First-principles data

hybrid DFT (HSE06) gives TlLa2NaSe4 in P2/m, no. 10 a V/N of 30.9 Å³ per atom.